Simulation summary

formula, space group, functional, remark, shear modulus (Hill average) [GPa], Young's modulus (Hill average) [GPa], elastic constant C11 [GPa], elastic constant C12 [GPa], elastic constant C13 [GPa], elastic constant C33 [GPa]
CoPt2NiSi2, R3m, SevenNet-0 (machine-learned potential), doubtful: it relaxed to a cell whose proportions differ from the given one's by over 8%, 21.49, 61.87, 269.5, 169.4, 144.0, 165.3